DFT results

When AuPd₁₂Ge₃ in P4/mmm, tetragonal is calculated with PET-OMat-S (machine-learned potential), the bulk modulus is 153 GPa.
When VNbK₂S₄ in P6̄m2, hexagonal is calculated with SevenNet-l3i5 (machine-learned potential), the bulk modulus is 58 GPa.
When Bi₂AuK₅ in R3̄m, rhombohedral is calculated with MACE-MPA-0 (machine-learned potential), the bulk modulus is 15 GPa.
When CdNaCl₃ in R3̄, rhombohedral is calculated with MACE-MPA-0 (machine-learned potential), the bulk modulus is 24 GPa.
When Zr6Zn7 in R-3m is calculated with DFT-r2SCAN, the bulk modulus is 108 GPa.
When WNbSe₄ in Cm, monoclinic is calculated with GFN1-xTB (tight binding), the bulk modulus is 66 GPa.
When Sn₃Pb₂ZnTe₅Se in Cm, monoclinic is calculated with PET-MAD-S 1.6 (machine-learned potential), the bulk modulus is 27 GPa.
When NaAgZn2F6 in P4/mmm is calculated with PET-MAD-S 1.6 (machine-learned potential), the bulk modulus is 90 GPa.
When GeSi3 in P-4m2 is calculated with GFN1-xTB (tight binding), the bulk modulus is 81 GPa.
When Ca3SnF2 in Cmcm is calculated with SevenNet-l3i5 (machine-learned potential), the bulk modulus is 44 GPa.
We ran rev-vdW-DF2 on AlSCl in R3m and found that its bulk modulus is 28 GPa.
We ran DFT-HSE06 on Zr₃GeN in Cmcm, orthorhombic and found that its bulk modulus is 171 GPa.
When Al₃CuPt₄ in P2/m, monoclinic (in the Ag₄CuAl₃ lattice) is calculated with SevenNet-0 (machine-learned potential), the bulk modulus is 98 GPa.
When HgGeS in Pmn21 is calculated with DFT-PBEsol, the bulk modulus is 22 GPa.
We ran DFT-PBEsol on ordered CdS₀.₂₅Te₀.₇₅ in P3m1, trigonal and found that its bulk modulus is 44 GPa.
When TlHg₂CsTe₄ in I222, orthorhombic is calculated with PET-OMat-S (machine-learned potential), the bulk modulus is 8 GPa.
We ran DFT-PBEsol on MoV₃C₄ in P4/mmm, tetragonal and found that its bulk modulus is 335 GPa.
When Y3Ga7 in Cmmm is calculated with PET-MAD-S 1.6 (machine-learned potential), the bulk modulus is 59 GPa.
When Al₅AgNi₂Co₂ in P2/m, monoclinic is calculated with SevenNet-l3i5 (machine-learned potential), the bulk modulus is 157 GPa.
When SnPt₆W in P4/mmm, tetragonal is calculated with MACE-MPA-0 (machine-learned potential), the bulk modulus is 213 GPa.
When ZrTi3S8 in R-3m is calculated with r2SCAN+D3(BJ), the bulk modulus is 40 GPa.
When ordered Na₀.₅Li₀.₅CaI₃ in R3, rhombohedral is calculated with PET-OMat-S (machine-learned potential), the bulk modulus is 16 GPa.
We ran DFT-PBEsol on Sc6AsN5 in P31m and found that its bulk modulus is 118 GPa.
We ran DFT-r2SCAN on SnCuNi₂ in P4/mmm, tetragonal and found that its bulk modulus is 168 GPa.
We ran N12 on Cu₂AgPTe₄ in I4̄2m, tetragonal and found that its bulk modulus is 53 GPa.
We ran MACE-MPA-0 (machine-learned potential) on Al₅Pt₂Co in I4/mmm, tetragonal and found that its bulk modulus is 146 GPa.
When Ir₁₀VNb in C2/m, monoclinic (in the ZrNbIr₁₀ lattice) is calculated with DFT-PBEsol, the bulk modulus is 296 GPa.
When ordered AlP₀.₅As₀.₅ in R3̄m, rhombohedral (in the Ga₂PAs lattice) is calculated with DFT-r2SCAN, the bulk modulus is 86 GPa.
When Ni₄Y₃Ge₄ in Immm, orthorhombic is calculated with DFT-r2SCAN, the bulk modulus is 122 GPa.
When PdCaSi in P2₁/c, monoclinic is calculated with DFT-r2SCAN, the bulk modulus is 68 GPa.
When Zn₆Au₂AgTa₃ in Cmmm, orthorhombic is calculated with DFT-PBEsol, the bulk modulus is 154 GPa.
When ordered AlP₀.₈As₀.₂ in R3̄m, rhombohedral is calculated with DFT-r2SCAN, the bulk modulus is 105 GPa.